Simulation summary

HSE06 predicts that B on Ga's site next to Fe on Ga's site in wurtzite GaN (space group P63mc) (charge 0, spin 5/2, about C1 symmetry, nucleus: Ga with 4 N at 1.95 to 1.96 Å, 3.22 Å from the atom with the most spin) has a ⁶⁹Ga quadrupolar coupling constant C_Q of -2.10 MHz, a quadrupolar asymmetry parameter η_Q of 0.88, a spin density integrated over the atom's Voronoi cell of 0.009 electrons, a s contribution to the site's PAW-sphere spin magnetisation of 0.002 electrons, a p contribution to the site's PAW-sphere spin magnetisation of 0.004 electrons and a d-orbital spin population in the atom's PAW sphere of 0.004 electrons.

HSE06 gives a defect pair of S incorporated on the O sublattice and In incorporated on the Ga sublattice in monoclinic Ga₂O₃ (charge +1, spin 1/2, on the O site with 3 Ga at a mean 1.91 Å and the Ga site with 6 O at a mean 2.00 Å, about C1 symmetry, nucleus: Ga with 5 O at 1.93 to 2.08 Å and 1 S at 2.34 Å, 2.34 Å from the atom with the most spin) (remark: this charge is never the stable one) a ⁶⁹Ga quadrupolar coupling constant C_Q of -8.11 MHz, a quadrupolar asymmetry parameter η_Q of 0.52, a spin density integrated over the atom's Voronoi cell of 0.000 electrons, a s contribution to the site's PAW-sphere spin magnetisation of -0.002 electrons and a p contribution to the site's PAW-sphere spin magnetisation of -0.003 electrons.